{"formula": "W (110), bare", "case": "MoOCl4 adsorbed on a full inhibitor layer of butanethiol (bound by BuSH → C4H9S* + ½ H2; 6.1 per nm²), A = 1.48 nm², P = 10 Pa", "xc": "transition-state theory on r2SCAN+rVV10", "remark": "not checked against measurements; each molecule is taken to wait as the bound ion; the adsorbed precursor is ionized, so this holds only at about one per cell; with estimated vibrations", "log10 of the equilibrium fractional coverage by the intact molecule at 400 °C, ignoring reactions": -0.2}
{"formula": "amorphous HfO2 with 6.7 OH per nm²", "case": "diethylzinc adsorbed on a full inhibitor layer of (dimethylamino)trimethylsilane (bound by SiMe3(NMe2) + H* → SiC3H9* + C2H7N; 2.5 per nm²), 1.19 nm² cell, gas at 10 Pa", "xc": "transition-state theory on optB88-vdW//r2SCAN+rVV10", "remark": "not checked against measurements; one patch of a glass that a learned potential made; with estimated vibrations", "log10 of the equilibrium fractional coverage by the intact molecule at 250 °C, ignoring reactions": -6.9}
{"formula": "bare Cu(111)", "case": "(1-ethyl-1,4-cyclohexadiene)(ethylbenzene)ruthenium adsorbed, 1.48 nm² cell, gas at 10 Pa", "xc": "transition-state theory on optB88-vdW//r2SCAN+rVV10", "remark": "not checked against measurements", "log10 of the equilibrium fractional coverage by the intact molecule at 250 °C, ignoring reactions": -3.4}
{"formula": "bare (100) face of TiN", "case": "tricarbonyl(trimethylenemethane)ruthenium adsorbed on a full inhibitor layer of 1,3-dimethylimidazol-2-ylidene (bound by IMe → C5H7N2* + ½ H2; 3.4 per nm²), less one molecule per cell,, A = 1.78 nm², P = 10 Pa", "xc": "transition-state theory on optB88-vdW//r2SCAN+rVV10", "remark": "not checked against measurements; with estimated vibrations", "log10 of the equilibrium fractional coverage by the intact molecule at 250 °C, ignoring reactions": -5.9}